DFT results

- Si₂Ge₃C in Cm, monoclinic: r²SCAN mean distance between the Si site and its first-shell neighbors 2.010 angstrom